{"compound": "Ga4PBi3", "space_group": "P-43m", "system": "in the unit cell of Ga4AsBi3", "method": "HSE06 hybrid DFT", "density of states within about 0.2 eV of the Fermi energy [states/eV per atom]": 0.024}
{"compound": "HfTiNaTe4", "space_group": "Cm", "system": "in the unit cell of NaCrHfTe4", "method": "DFT-LDA", "density of states within about 0.2 eV of the Fermi energy [states/eV per atom]": 0.663, "near-E_F spin polarization [%]": 39.55, "largest local spin magnetic moment μ_spin [Bohr magnetons]": 0.572}
{"compound": "GaCuSeTe", "space_group": "R3m", "method": "r2SCAN meta-GGA", "density of states within about 0.2 eV of the Fermi energy [states/eV per atom]": 0.257}
{"compound": "MnPtY", "space_group": "Pmma", "method": "GGA-PBEsol", "remark": "not the ground state", "density of states within about 0.2 eV of the Fermi energy [states/eV per atom]": 0.766, "near-E_F spin polarization [%]": -32.50, "Hill-averaged shear modulus G_H [GPa]": 41.89, "Hill Young's modulus E_H [GPa]": 112.0, "largest local spin magnetic moment μ_spin [Bohr magnetons]": 1.503, "Poisson's ratio ν_H in the Hill approximation": 0.337}
{"compound": "TaNb3Mo3Al", "space_group": "R3", "system": "-0.75% biaxial strain in the (11-20) plane", "method": "GGA-PBEsol", "density of states within about 0.2 eV of the Fermi energy [states/eV per atom]": 0.595, "E_strained − E_unstrained [meV atom⁻¹]": 2.279, "⟨σ_∥⟩ (tension positive) [GPa]": -2.617}
{"compound": "Zr3HfSi2Ge2", "space_group": "Pm", "method": "GGA-PBEsol", "density of states within about 0.2 eV of the Fermi energy [states/eV per atom]": 0.253}
{"compound": "Cd2Ca6N", "space_group": "Fm-3m", "system": "+1% (111) biaxial strain", "method": "GGA-PBEsol", "density of states within about 0.2 eV of the Fermi energy [states/eV per atom]": 0.837, "E_strained − E_unstrained [meV atom⁻¹]": 1.190, "⟨σ_∥⟩ (tension positive) [GPa]": 0.692}
{"compound": "CuClI", "space_group": "P-1", "system": "uniaxial strain ∥ [100]: +1.5%, transverse dimensions constant", "method": "OFR2", "density of states within about 0.2 eV of the Fermi energy [states/eV per atom]": 0.590}